DFT results

Ti₂Mg₂SrO₇ (Imm2); LDA; mean electron effective mass: 2.21 electron masses
AgLaTe2 (R-3m); r²SCAN; mean electron effective mass: 0.62 electron masses
Li2AlO2F (P-3m1); PBEsol; mean electron effective mass: 0.56 electron masses
ordered Mg₀.₅Cd₀.₅O (C2/c); PBEsol; mean electron effective mass: 0.25 electron masses
ordered CdS₀.₂₅Se₀.₂₅Te₀.₅ (I-42m); r²SCAN; mean electron effective mass: 0.10 electron masses
TlSbTeO₆ (P312); r²SCAN; mean electron effective mass: 0.39 electron masses
ordered In₀.₂Al₀.₈Sb₀.₂P₀.₈ (Cm); PBEsol (remark: doubtful); mean electron effective mass: 0.35 electron masses
Sr2NiI6 (C2/m); r2SCAN+rVV10; mean electron effective mass: 1.69 electron masses
ScCsGeBr₆ (P312); PBEsol (remark: doubtful); mean electron effective mass: 8.58 electron masses
ordered Cd₀.₇₅Zn₀.₂₅Te₀.₅S₀.₅ (Pmm2); rSCAN; mean electron effective mass: 0.11 electron masses
SrNaP (P-62m), with the lattice vectors of NaBaP; r²SCAN; mean electron effective mass: 0.17 electron masses
LuSc3N4 (P-43m); r²SCAN (remark: doubtful); mean electron effective mass: 0.83 electron masses
PtSr₂H₄ (I4/mmm); PBEsol; mean electron effective mass: 0.38 electron masses
AlInCaSe₄ (I-4); PBEsol; mean electron effective mass: 0.25 electron masses
Ag₂BeSiS₄ (I-4); EV93; mean electron effective mass: 0.29 electron masses
CdMg₅S₂Se₄ (P1); TASK; mean electron effective mass: 0.31 electron masses
SrGaAlS4 (P4/nbm); PBEsol; mean electron effective mass: 0.37 electron masses
Al₂CdBa₂O₆ (C2/m); PBEsol+D3(BJ); mean electron effective mass: 0.34 electron masses
Hg₄Mg₂Se₃S₃ (P1); optB86b-vdW; mean electron effective mass: 0.07 electron masses
BSi₂P (I-42d); r²SCAN (remark: doubtful); mean electron effective mass: 0.30 electron masses
Sr₃BAsO₃ (P6₃/mmc); r2SCAN+D4; mean electron effective mass: 0.28 electron masses
SnMgP₂O₈ (C2/m); MGGAC; mean electron effective mass: 0.56 electron masses
BiSbNb₂O₈ (I-4); PBEsol; mean electron effective mass: 0.91 electron masses
RbPN₂ (Fd-3m); r²SCAN; mean electron effective mass: 0.43 electron masses
MgSr₂BaTe₄ (Cmmm); r²SCAN; mean electron effective mass: 0.39 electron masses
Ra2SrHf2O7 (I4/mmm); HISS+SOC; mean electron effective mass: 0.76 electron masses
Zn₅CdS₅Se (P3m1); HSE06; mean electron effective mass: 0.19 electron masses
Sr2CdAsSb (Cmc21); optB88-vdW; mean electron effective mass: 0.08 electron masses
SnHfGe₂O₈ (C2/m); AM05; mean electron effective mass: 0.29 electron masses
LaGeNO₂ (Imma); r²SCAN; mean electron effective mass: 0.64 electron masses
HgZnSe2 (I-42d); HSE06; mean electron effective mass: 0.07 electron masses
ordered PbS₀.₂₅Se₀.₅Te₀.₂₅ (Cmmm); mBJ (remark: doubtful); mean electron effective mass: 0.18 electron masses